Computed values

Task: estimate the r²SCAN+rVV10 with HSE06 band edges result for V_Sr in Sr3Al2As4 (space group C2/c, no. 15) (frac. coords [0.12, 0.37, 0.54], Wyckoff symbol 8f) (remark: further charges may be stable).
Answer: number of unpaired electrons (q = -1) 1 and number of unpaired electrons (q = -2) 0.00

Q: What does r²SCAN+rVV10 give for V_O (q = 0) in copper metasilicate (space group Pmma, no. 51) (O-rich chemical potentials, position 4j, (x, y, z) = (0.09, 0.5, 0.22))?
A: The unrelaxed formation energy E_f is 5.32 eV and the total magnetic moment change ΔM is 0.0 Bohr magnetons.

Task: estimate the r2SCAN meta-GGA result for the (101) surface of Zn2SnGeN4 (space group I-4) (ending in half a plane of Zn over N and Zn).
Answer: E_vac − EF 5.50 eV

Q: What does r2SCAN meta-GGA give for the (101) surface of BaAu2O4 (space group I4_1/a, no. 88) (terminated by half a layer of Au over Ba)?
A: The outward relaxation of surface Au atoms relative to the slab center is -0.51 Å.

Task: estimate the HSE06 hybrid DFT result for V_Se in orthorhombic antimony selenide (space group Pnma, no. 62) (4c (0.21, 0.25, 0.31)) (remark: further charges may be stable).
Answer: ε(+2/0) − Ev 1.02 eV and Ec − ε(+2/0) 0.42 eV

Q: What does r²SCAN+rVV10 with HSE06 band edges give for O_As in chalcopyrite-ordered Ga2SbAs?
A: The ε(+1/-1) − Ev is 0.33 eV and the Ec − ε(+1/-1) is 0.74 eV.

Task: estimate the r2SCAN meta-GGA result for the (111) surface of alpha-TiCr2 (terminated by 3 Cr over Ti).
Answer: E_vac − EF 4.95 eV

Task: estimate the r2SCAN meta-GGA result for a random substitutional alloy of Ga0.938Fe0.062As (space group F-43m, no. 216).
Answer: alloy mixing energy E_mix 5.6 meV atom⁻¹, ΔH_mix/[x(1 − x)] 0.192 eV per shared site, net spin moment ms 0.00 μB per atom, theoretical density 5.26 g/cm3 and excess volume relative to Vegard's law 0.3 %

Task: estimate the r2SCAN meta-GGA result for V_O (q = 0) in Sc2O2(SeO3) (space group P2_1/c, no. 14) (lattice site 4e, (x, y, z) = (0.45, 0.65, 0.1), at the O-rich chemical potential).
Answer: unrelaxed formation energy E_f 3.30 eV and total magnetic moment change ΔM 0.0 Bohr magnetons

Task: estimate the r²SCAN with HSE06 band edges result for H_i in BiSb3O9 (space group P2_1/m, no. 11) (at the chemical potentials of the host's decomposition phases) (remark: further charges may be stable).
Answer: formation energy at the VBM for charge state +1 -2.40 eV

Task: estimate the r²SCAN+rVV10 result for the (011) surface of Pr4N2Te3 (space group Pnma) (ending in Te over Pr, from the bulk band edges) (remark: 4f levels left out).
Answer: IP 4.57 eV

Q: What does r²SCAN+rVV10 give for C22H18CoN2O10 (space group P-1, no. 2)?
A: The net magnetization is 0.074 T.